Computed values

MgBeTe2 (P3m1) was studied in AFQMC on cohesion (against r²SCAN+rVV10), where its correction by AFQMC to the cohesive energy equals -0.16 eV per atom.

orthorhombic BaZn4O5 (Amm2) was studied in r²SCAN, where its density equals 6.05 g/cm³, its energy above competing phases equals 34 meV/atom and its cohesive energy equals 4.07 eV/atom.

orthorhombic CuSi3 (Cmmm) was studied in r²SCAN, where its density equals 3.50 g/cm³, its energy above competing phases equals 79 meV/atom, its cohesive energy equals 4.42 eV/atom and its states at Fermi level equals 0.11 per eV per atom.

Within PBEsol+DMFT at 600 K with a fixed double counting, monoclinic Ti3CrCo4Si4 (Pm) (double counting: fixed, bands: pbesol, kelvin: 600) is found to have a magnetic ions' share of the states at the poorer edge of the gap by DMFT, taken as 0 if there is no gap or a wide band sets it of 0.00 %.

Experimentally, MgSe (Fm-3m) has a formation enthalpy of -272 kJ/mol (NaCl type (B1), 298 K). Experimentally, MgSe (phase not stated) has a cohesive energy of 662 kJ/mol (heats of formation). Within the RPA on formation and cohesion (on r²SCAN's orbitals), rock-salt MgSe (Fm-3m) is found to have a cohesive energy by the RPA of 3.40 eV per atom and a formation energy by the RPA of -1.53 eV per atom.

Measurements on Si3N4 (phase not stated) find a mean surface energy of 1.8 J/m² (clean powder). Within r²SCAN, the (100) facet of orthorhombic trisilicon tetranitride (Imma) is found to have a surface energy of 2.57 J/m2.

TiGa3Si2 (Pmmn) was studied in r²SCAN, where its formation energy equals -0.18 eV/atom.

The (110) facet of orthorhombic diiron triselenide (Pmmn) was studied in r²SCAN, where its surface energy equals 0.38 J/m2.

YAu3O3 (C2) was studied in r²SCAN, where its density equals 11.59 g/cm³, its energy above competing phases equals 59 meV/atom, its cohesive energy equals 4.70 eV/atom and its states at Fermi level equals 0.11 per eV per atom.

Within r²SCAN, TiPtCu2 (Pmm2) is found to have a net magnetic moment of 0.00 μB/atom.

The (10-13) facet of trigonal Pt7Al3O6 (P-3m1) was studied in r²SCAN, where its surface energy equals 1.60 J/m2.

Within r²SCAN, pyrochlore Sc2Si2O7 (Fd-3m) is found to have a formation energy of -3.37 eV/atom.

orthorhombic SrCdI4 (Cmcm) was studied in r²SCAN, where its shear modulus equals 5 GPa and its Young's modulus equals 12 GPa.

Within r²SCAN, orthorhombic Ca7LaNi4Co4N8 (Pmm2) is found to have a volume of 15.1 Å³/atom.

Within r²SCAN, orthorhombic Ga2Si (Pmna) is found to have a net magnetic moment of 0.00 μB/atom.

NiSc2O4 (P-1) was studied in r²SCAN+U, where its formation energy equals -3.09 eV/atom.

post-perovskite Fe2O3 (Cmcm) was studied in r²SCAN+U, where its net moment per magnetic atom with spins free to turn equals 0.00 μB.

Within G0W0@r²SCAN, YCuTeS (P3m1) (start: r²SCAN, carriers: both) is found to have an electron mass by G0W0, in the lightest direction of 0.54 mₑ, an electron mass by G0W0, in the heaviest direction of 17.63 mₑ, an assured density-of-states mass of the electrons by G0W0 of 4.12 mₑ, a complexity factor of the electrons by G0W0 of 16.2, an assured complexity factor of the electrons by G0W0 of 13.9 and a hole mass by G0W0, in the lightest direction of 0.25 mₑ.

monoclinic BaTeO2(SO4) (P2_1) was studied in r²SCAN, where its density equals 4.56 g/cm³, its energy above competing phases equals 67 meV/atom and its cohesive energy equals 4.62 eV/atom.

Within PET-MAD, harmonic, on a structure that the potential relaxed and DFT didn't, AuGa3O6 (P2/m) is found to have a lowest optical phonon at Γ (negative if imaginary) by a learned potential of 71 cm⁻¹, a highest phonon at Γ without the LO shift by a learned potential of 774 cm⁻¹, a lowest phonon among the waves that double the cell (negative if imaginary) by a learned potential of 33 cm⁻¹, a most imaginary phonon (negative, or 0 if there is none) by a learned potential of 0 cm⁻¹, a top of the phonon spectrum by a learned potential of 804 cm⁻¹ and a mean phonon frequency by a learned potential of 375 cm⁻¹.

Within r²SCAN+DMFT at 600 K with J = 0.4 eV and a fixed double counting, paramagnetic, orthorhombic FeAlB (Cmcm) (j: 0.4, double counting: fixed, bands: r2scan, kelvin: 600) is found to have a paramagnet's gap by DMFT of 0.0 eV, a paramagnet's largest lasting local moment along one axis by DMFT of 0.40 μB and a largest instantaneous local moment along one axis by DMFT of 1.60 μB.

Within r²SCAN, FeScAlVN4 (Pc) is found to have a density of 4.41 g/cm³, an energy above competing phases of 181 meV/atom and a cohesive energy of 5.66 eV/atom.

YMoBO6 (P21) was studied in r²SCAN, where its shear modulus equals 30 GPa and its Young's modulus equals 84 GPa.

Ni2Ga2O5 (P4/mmm) was studied in r²SCAN+U, where its formation energy equals -1.39 eV/atom.